First-principles data

| Crystal | Symmetry | Case | Method | Remark | Result |
|---|---|---|---|---|---|
| *CH₃OH + *Cl → *CH₃O + *HCl on Co(0001) | - | - | harmonic transition-state theory on optB88-vdW//rev-vdW-DF2 | the same calculation in rev-vdW-DF2 missed its lab check on barriers | log10 k_fwd (s⁻¹ per site, unit coverages) at 200 °C 1.9; log10 k_fwd (s⁻¹ per site, unit coverages) at 300 °C 3.9; log10 k_fwd (s⁻¹ per site, unit coverages) at 400 °C 5.3; log10 of the reverse rate coefficient in s⁻¹ per surface site at 300 °C, for unit coverages of the reacting species 10.8 |
| inward migration of atomic hydrogen at the (111) surface of rhodium | - | H coverage 1.8 atoms/nm², from the most stable surface site to the most stable subsurface site up to 2.15 Å deep | rev-vdW-DF2 | - | overall activation energy (no ZPE) 0.79 eV; ZPE correction to Ea 0.02 eV; pre-exp. factor (300 °C) 8.4e+12 s⁻¹ |
| Ge | Fd3̄m | Ga substituting for Ge at the 30° Shockley partial, Burgers vector 1/6⟨112⟩, line along ⟨110⟩, glide plane (111), core structure: glide set, with its core atoms paired along the line, one defect per 16.1 Å of line | r2SCAN meta-GGA | - | dNN(Ga) at the dislocation core, q = -1 2.41 Å; Löwdin atomic charge of Ga at the dislocation core (defect charge state -1) -0.10 e; lowest-energy site to core center distance (q = -1) 3.3 Å; ΔV/V (Voronoi) of its most favorable site in the clean core (q = -1) 5.8 % |
| amorphous In-Ga-Zn oxide (In:Ga:Zn = 2:1:1) | - | O atom (bonded to 1 In, 1 Ga and 1 Zn; 4.00 Å from the defect) at interstitial H (charge -1; as a hydroxyl; nearest metals Ga at 2.4 Å, In at 2.5 Å, In at 2.6 Å, Zn at 2.7 Å and In at 3.0 Å) | HSE06 on r2SCAN geometries | such values missed their lab check; a learned potential made the glass; it may ionize in a larger cell; metals trap two of the electrons, and in HSE06 such forms are almost never as stable as charge +1; the sign means little, as η is near 1 | ¹⁷O C_Q -4.83 MHz |